Simulation summary

formula  symmetry  theory  remark  computed band gap [eV]  observed
PdMnO<sub>4</sub>  C2/m, monoclinic  HSE06  -  2.77  -
Ge3(BF4)F5  P21/c  HSE06  -  6.35  -
orthoferrite SmFeO3  Pnma  HSE06  4f levels left out  3.63  optical gap 2.06 eV
CuK<sub>2</sub>Rb<sub>3</sub>Sb<sub>2</sub>  R-3m, rhombohedral  HSE06  -  1.55  -